When hcp Tm [P63/mmc] (-3% uniaxial strain along [11-20], other dimensions held) is calculated with PBE, the N(E) within ~0.2 eV of E_F is 10.92 states/eV per atom, the ⟨v_F⟩ is 0.353 10⁵ m/s, the spin polarization near the Fermi level is -91.63 % and the maximum atom-resolved spin moment is 1.214 Bohr magnetons. When unstrained Tm (hexagonal, P63/mmc) is measured, the ordered moment is 7 μB (for Tm, neutron diffraction).
We ran PBEsol on TiIrPd2Si4 [Pm] (+1% biaxial strain in the (001) plane) and found that its volume per atom is 14.2 Å³ per atom.
When MgCd2ZnS4 [I-4] is calculated with GLLB-SC, the harmonic mean of the directional hole effective masses is 0.509 m_0.
We ran PBE on LiBeAs [P63/mmc] (on the lattice of LiBeSb) (remark: without LO-TO splitting) and found that its highest-frequency Γ mode without LO–TO splitting is 407 cm⁻¹.
We ran PET-OMat-S (machine-learned potential) on LiMgPdSn-type CoCrFeGa and found that its formation energy is 0.07 eV atom⁻¹.
When cementite-type CNi3 (uniaxially strained by +3.6% along [001]) is calculated with LDA (VWN), the N(E) within ~0.4 eV of E_F is 0.713 states/eV per atom.
When N2TaTi [Cm] is calculated with PBEsol, the formation energy is -1.12 eV atom⁻¹.
When ReS4Zr [P-6m2] ((0001) in-plane biaxial strain of +0.5%) is calculated with vdW-DF, the N(E) within ~0.2 eV of E_F is 0.513 states/eV per atom.